Simulation summary

- HfCp(NMe2)3 adsorbed on hydroxylated monoclinic HfO2(-111), with 2.3 terminal OH, 2.3 bridging OH and 2.3 H2O per nm², coverage 0.76 per nm², intact: rev-vdW-DF2//r2SCAN+rVV10 (remark: not checked against measurements) adsorption energy (negative if bound) -0.87 eV
- WF6 adsorbed on bare Ta(110), coverage 0.81 per nm², intact: vdW-DF2 (remark: the same calculation in r2SCAN+rVV10 missed its lab check; at best metastable, as a reacted form is lower in r2SCAN+rVV10) adsorption energy (negative if bound) -1.76 eV
- imidazole adsorbed on bare Mo(110), undissociated, 0.89 molecules/nm²: rev-vdW-DF2 (remark: the same calculation in r2SCAN+rVV10 missed its lab check) adsorption energy (negative if bound) -2.34 eV
- iPrOH adsorbed on amorphous SiO2 with 2.1 OSiMe3 and 2.1 OH per nm², undissociated, 0.69 molecules/nm²: r2SCAN+rVV10 (remark: not checked against measurements; distant slab atoms move, so it may depend on the cell's size; one small patch, and a learned potential made the glass; the surface is metastable, as it has a lower form) adsorption energy (negative if bound) -0.85 eV
- Ru(0001) with adsorbed WF6 and no other surface species or termination layer, undissociated, 0.99 molecules/nm²: vdW-DF2 (remark: the same calculation in r2SCAN+rVV10 missed its lab check) adsorption energy (negative if bound) -0.37 eV
- adsorbed CO on Al-terminated Al3Ti(110): RPBE//rev-vdW-DF2 (remark: the same calculation in rev-vdW-DF2 missed its lab check) adsorption energy (negative if bound) -0.80 eV, formation energy (against CH4(g), H2O(g) and H2(g)) 1.92 eV
- RuCp2 adsorbed on Si(100)-(2×1), with one OH and one H on each dimer, and every OH on the same side of the row, undissociated, 0.85 molecules/nm²: HSE06-D3//r2SCAN+rVV10 (remark: not checked against measurements) adsorption energy (negative if bound) -0.85 eV
- NMe3 adsorbed on Co(0001), with a full layer of H in fcc hollows, coverage 1.19 per nm², intact: rev-vdW-DF2 (remark: not checked against measurements; at best metastable, as a reacted form is lower in r2SCAN+rVV10) adsorption energy (negative if bound) -0.52 eV
- atomic F adsorbed on amorphous Al2O3 with 7.2 F per nm², coverage of 0.90 × 10¹⁴ cm⁻²: ωB97M-V//r2SCAN+rVV10 (remark: not checked against measurements; one small patch, and a learned potential made the glass; the surface is metastable, as it has a lower form; a bond of the surface opens) adsorption energy (negative if bound) -2.28 eV, adsorption energy (against half a free F2 molecule) -1.47 eV
- SiI4 adsorbed on the clean NiAl(110) surface, undissociated, 1.08 molecules/nm²: r2SCAN+rVV10 in VASP (remark: this method missed its lab check; at best metastable, as a reacted form is lower in r2SCAN+rVV10) adsorption energy (negative if bound) -0.72 eV
- WCl5 adsorbed on a β-Si3N4(0001) surface terminated with 6.0 OH nm⁻² and 6.0 NH nm⁻², undissociated, 0.67 molecules/nm²: ωB97M-V//r2SCAN+rVV10 (remark: not checked against measurements; the surface is metastable, as it has a lower form; a bond of the surface opens) adsorption energy (negative if bound) -1.86 eV
- Ir(MeCp)(chd) adsorbed on Ir(111) precovered with 5.0 O per nm², 1.61 nm² cell, chd: 1,3-cyclohexadiene: optB88-vdW//rev-vdW-DF2 (remark: the same calculation in rev-vdW-DF2 missed its lab check on clean surfaces) adsorption energy (negative if bound) -1.51 eV, change in adsorption energy from the clean surface (positive if weaker) -0.25 eV